Calculated properties

crystal & space group & theory & result \\
\hline
monoclinic CaMg$_{3}$Si$_{4}$O$_{12}$ & C2 & HSE & calculated band gap 6.73 eV \\
hexagonal Zr$_{9}$Al$_{4}$O$_{3}$ & P6$_{3}$/mmc & r²SCAN & plasma frequency 1.76 eV; rms Fermi velocity 1.66 ×10⁵ m/s; resistivity times mean free path 29.9 ×10⁻¹⁶ Ω m²; lowest plasma frequency 1.59 eV; highest plasma frequency 1.84 eV; resistivity times mean free path along best axis 27.2 ×10⁻¹⁶ Ω m² \\
Sc5Mg3 & P4/mmm & r²SCAN & states at the Fermi level 0.59 per eV per atom \\
YHfPt & P4/nmm & r²SCAN & volume 23.8 Å³/atom \\